Simulation summary

Formula; Symmetry; Functional; Result
TlAg6O8(NO3); Fmm2; r2SCAN; "unscreened plasma energy of free electrons 1.79 eV; least unscreened plasma energy over polarisations 1.71 eV; lowest plasmon 1.19 eV; width of clear window above plasmon 0.00 eV; sunlight absorbed by an opaque piece 67 %; daylight through a 10 nm film 43 %"
orthorhombic CoAsS; Pca21, #29; r2SCAN; distance to the next valence band 0.12 eV
tetragonal BaTi2As2; I4/mmm, #139; r2SCAN; "plasma frequency 2.82 eV; rms Fermi velocity 3.00 ×10⁵ m/s; resistivity times mean free path 18.9 ×10⁻¹⁶ Ω m²; lowest plasma frequency 2.36 eV; highest plasma frequency 3.03 eV; resistivity times mean free path along best axis 16.4 ×10⁻¹⁶ Ω m²"
monoclinic La2AuSn2; C2/m, #12; r2SCAN; formation energy -0.91 eV per atom
RuCuZnAl; Pmmm; r2SCAN; "interband ε2 (0.5 eV) 23; interband ε2 (0.75 eV) 23; interband ε2 (1 eV) 23; interband ε2 (1.25 eV) 23; interband ε2 (1.5 eV) 16; interband ε2 (2 eV) 11"
chalcopyrite CuAlTe2; -; r2SCAN+rVV10 shifted to the HSE06 gap; "calculated onset above band gap 0.10 eV; onset of direct absorption at 10 per μm 2.95 eV; direct absorption at 589 nm 0.00 per μm; efficiency of an ideal solar cell 0.5 μm thick by direct absorption 14.6 %"
orthorhombic NaSc(SeO3)2; Pnma, #62; r2SCAN + spin-orbit coupling; "valence spin splitting 0.00 meV; valence spin splitting coefficient α 0.00 eV Å; conduction spin splitting 0.00 meV; conduction spin splitting coefficient α 0.00 eV Å"
orthorhombic C2H2Cl2N2PbS2; P212121, #19; r2SCAN+rVV10; "mean Bader basin volume (Pb) 22.6 Å³; mean Bader basin volume (C) 9.8 Å³; mean Bader basin volume (N) 14.3 Å³; mean Bader basin volume (H) 3.9 Å³; mean Bader basin volume (S) 24.5 Å³; mean Bader basin volume (Cl) 29.2 Å³"